Computed values

GeSi4 in C2/m; LDA; calculated electronic band gap 0.50 eV [experiment: Si0.8Ge0.2 (alloy, amorphous): optical gap = 1.62 eV (film, hydrogenated (a-Si1-xGex:H), glow discharge)]
TiNiGa (10-10) surface in P-62m, hexagonal, 11.6 Å thick film; r2SCAN (remark: doubtful: it includes the strain energy of another functional's geometry); surface energy per unit area 2.37 J/m2
HfZr2TiN2 (010) surface in Amm2, orthorhombic, 15.2 Å thick film; optB88-vdW; work function 2.81 eV
Mn2RuPtP2 (100) surface in Pmn2_1, orthorhombic, 3.6 Å thick film; PET-OMat-S (machine-learned potential); surface energy per unit area 1.51 J/m2